First-principles data

| Compound | System | Theory | Fe 4s AO contribution to the excess-electron MO (rearranged anion) [%] | Fe 3d AO contribution to the excess-electron MO (rearranged anion) [%] | Added-electron MO fraction not in occupied free-atom subshells, rearranged anion [%] | Root-mean-square (RMS) radius of the attached electron's orbital in the structurally rearranged anion [Å] |
|---|---|---|---|---|---|---|
| gaseous Fe(OH)(Me-amd) | name: (N,N'-dimethylacetamidinato)(hydroxo)iron | ωB97M-V//ωB97X-D3(BJ) | 46 | 42 | 8 | 1.9 |